amorphous In-Ga-Zn oxide (In:Ga:Zn = 1:3:6), Zn atom (bonded to 4 O and 1 H; to 5 O without the defect; 1.91 Å from the defect) at interstitial H (charge -1; as H on metal; nearest metals Zn at 1.7 Å, Zn at 1.9 Å, Zn at 2.0 Å, Zn at 3.1 Å and Zn at 3.4 Å) by HSE06 on r2SCAN geometries (remark: such values missed their lab check; a learned potential made the glass; usually not the lowest form at this charge; includes a lasting rearrangement of the glass) → ⁶⁷Zn quadrupole coupling C_Q (eQV_zz/h) -23.9 MHz
a-Ga-Zn-O (cation ratio Ga:Zn = 1:5), Zn atom (bonded to 4 O; 3.34 Å from the defect) at an O vacancy (charge 0; the missing O was bonded to 1 Ga and 3 Zn; nearest metals Ga at 1.5 Å, Zn at 1.6 Å, Zn at 2.7 Å, Zn at 2.8 Å and Zn at 3.1 Å) by r2SCAN meta-GGA (remark: such values missed their lab check; a learned potential made the glass) → ⁶⁷Zn quadrupole coupling C_Q (eQV_zz/h) -17.2 MHz, EFG tensor asymmetry 0.72
a-Ga-Zn-O (cation ratio Ga:Zn = 2:1), Zn atom (bonded to 5 O at 1.97 to 2.13 Å), pristine structure from quench run 7 by HSE06 on r2SCAN geometries (remark: such values missed their lab check; a learned potential made the glass) → ⁶⁷Zn quadrupole coupling C_Q (eQV_zz/h) 16.9 MHz
amorphous oxide with a metal composition of In:Ga:Zn = 1:1:4, Zn atom (bonded to 4 O; 3.99 Å from the defect) at an O vacancy (charge 0; the missing O was bonded to 3 Zn; nearest metals Zn at 1.6 Å, Zn at 1.7 Å, Zn at 2.1 Å, Zn at 3.0 Å and Zn at 3.0 Å) by HSE06 on r2SCAN geometries (remark: such values missed their lab check; a learned potential made the glass) → ⁶⁷Zn quadrupole coupling C_Q (eQV_zz/h) -19.9 MHz